First-principles data

B2 C1 Co2 Lu1 [I4/mmm, tetragonal], H interstitial (H(i)) / r²SCAN / H binding energy (one added atom) -0.32 eV / effective volume of one added hydrogen atom 0.5 Å³ / change in the cell's net magnetic moment due to a single hydrogen interstitial 1.01 μB
Al1 Be4 Ni1 [F-43m, cubic], H interstitial (H(i)) / r²SCAN / H binding energy (one added atom) -1.44 eV / effective volume of one added hydrogen atom 4.3 Å³ / change in the cell's net magnetic moment due to a single hydrogen interstitial 0.00 μB
C1 Os2 Si1 Y1 [Cmcm, orthorhombic], H interstitial (H(i)) / r²SCAN / H binding energy (one added atom) -0.52 eV / effective volume of one added hydrogen atom 2.0 Å³ / change in the cell's net magnetic moment due to a single hydrogen interstitial 0.00 μB
Pt2 Si2 Y1 [P4/nmm, tetragonal], H interstitial (H(i)) / r²SCAN / H binding energy (one added atom) -0.55 eV / effective volume of one added hydrogen atom 2.2 Å³ / change in the cell's net magnetic moment due to a single hydrogen interstitial 0.00 μB